| crystal | symmetry | case | theory | remark | result |
|---|---|---|---|---|---|
| Ti4MoC4N | R-3m | neutral H interstitial, 40-atom cell, from the pure elements | PBEsol | - | formation energy 1.16 eV |
| Ti3GeN | Cmcm | neutral Ti vacancy (14-fold site), 30-atom cell, from the pure elements | r2SCAN+D3(BJ) | - | formation energy 3.52 eV |
| Pt2Al3 | P-3m1 | Ru substituting for Pt, 1 in 18 | OFR2 | doubtful: it includes the strain energy of another functional's geometry | substitution energy E_sub 1.30 eV |
| CsErS2 | R-3m, #166 | - | HISS | - | calculated band-gap energy 3.35 eV |
| SrCuO6I | P312, #149 | (11-20) slab, film thickness 7.7 Å | r2SCAN+D4 | - | electron work function 6.06 eV |
| ZnGaBi | F-43m, #216 | neutral missing Ga atom, supercell size: 24 atoms, reference: pure elements | HSE06 | doubtful: it includes the strain energy of another functional's geometry | formation energy 0.25 eV |
| Sr8Ir4CoPt3 | R3m | - | r2SCAN | doubtful: it includes the strain energy of another functional's geometry | Sr2IrPt–Sr2IrCo mixing energy (R3m endmembers as reference) -16.98 meV per atom |
| BaAgBi | P4/nmm, #129 | (100) slab, film thickness 10.0 Å | PBEsol | - | E_surf 0.59 J/m² |
| RbCuCl3 | I4/mcm, #140 | (100) slab, film thickness 7.0 Å | BEEF-vdW | doubtful: the k-mesh, or the interpolation on it, may be too coarse | N(E) within ~0.2 eV of EF 0.068 states/eV per atom |
| Si5C7 | Pm | As substituting for Si (site 5 of 5), 1 in 20 | r2SCAN | - | calculated widest band gap in the vicinity of the Fermi level 0.638 eV; calculated HOMO-LUMO energy gap ΔEHL 0.000 eV |
| AlB2N2P | I-4m2, #119 | - | r2SCAN | - | average volume per atom 9.4 Å3/atom |
| Ti4VAl | Amm2, #38 | - | PET-MAD-S 1.6 (machine-learned potential) | - | average volume per atom 16.3 Å3/atom |